Simulation summary

a mean-field microkinetic model on optB88-vdW//rev-vdW-DF2 (worse than guessing on published processes) predicts that thermal ALD of Rh on Rh(111) from Rh(C2H4)2(acac), then HCOOH (doses: 10 Pa for 2 s then 100 Pa for 10 s, with 5 s purges, acac: acetylacetonate) (remark: this model missed its lab check; the model has no sink for the precursor's carbon, so any that stays limits growth; no growth of Rh, with solid C favoured; that may be false, as this functional puts deposition too far uphill) has a net Rh deposition per ALD cycle at 100 °C of 0.00 atoms/nm² and a net Rh deposition per ALD cycle at 200 °C of 0.0083 atoms/nm².